Computed values

ordered AlAs₀.₂₅Sb₀.₇₅ (I4̄2m, #121), neutral v_Sb defect (site 3 of 3), 32-site supercell / rMGGAC (remark: doubtful) / net spin moment of the cell: 0.333 μB / largest spin moment on one atom: 0.038 μB
Mo₄Ta₅V (P4/mmm, #123), (1 0 1)-oriented surface, 9.4 Å thick / DFT-PBEsol / work function: 3.92 eV
ordered Ga₀.₂₅Al₀.₇₅As (P3m1, #156), neutral Al_As defect (site 4 of 4), 32-site supercell / DFT-PBEsol (remark: doubtful) / net spin moment of the cell: 0.098 μB
HfInSe₂ (R3m, #160) / DFT-PBEsol / lattice constant a: 3.619 Å / lattice constant c: 25.36 Å
IrCoGe2 (Fm-3m), (110) surface, 6.3 Å film / DFT (LDA) / work function: 4.88 eV
Au4In2Sb (R-3m), (10-11) surface, 15.6 Å film / DFT-PBEsol / computed band gap: 0.00 eV
GeS₂Se₂Sn (P2₁/m, #11), two-dimensional structure, number of layers: 3 / r²SCAN+rVV10 (remark: doubtful) / electron affinity: 5.80 eV
AuAg8 (I4/mmm) / DFT-PBEsol / volume: 16.7 Å³/atom
MnO₆Ti₂Zn (R3, #146), Cd_Zn defect, sublattice concentration 1/4 / PBEsol+DMFT / largest lasting moment of a d shell in the paramagnet: 4.787 μB / largest instantaneous moment of a d shell: 4.809 μB
Sc3In2GaN6 (P-3m1), P substituting for N (next to 3 Ga and 3 In), 1 in 18 / DFT-HSE06 / substitution energy: 0.89 eV
OTi₂Zn (Cmcm, #63), (0 0 1)-oriented surface, 10.3 Å thick / DFT-r2SCAN / surface energy: 1.52 J/m2
Li6Be3SiGe2 (Imm2) / DFT-HSE06 / computed band gap: 0.63 eV
SnZrBr6 (C2/m), sheet, 1 layer / HSE06+D3 / ionization energy: 6.82 eV
BeZnTe2 (Cm) / DFT-PBEsol / static permittivity: 10.0
ordered CoGe₀.₆₂₅Si₀.₃₇₅ (R3, #146), neutral Co_Ge defect (site 3 of 3), 32-site supercell / optPBE-vdW / density of states within about 0.4 eV of the Fermi level: 0.660 states/eV per atom / spin polarisation near the Fermi level: -24.91 % / net spin moment of the cell: 5.034 μB / largest spin moment on one atom: 1.691 μB
Pd2AuSn (P4/mmm), Cd substituting for Sn, 1 in 8 / DFT-PBEsol / density of states within about 0.4 eV of the Fermi level: 0.433 states/eV per atom